r²SCAN gives the (310) Pr<sub>2</sub>CdSi<sub>2</sub> surface (P4/mbm) a surface energy of 1.14 J/m2.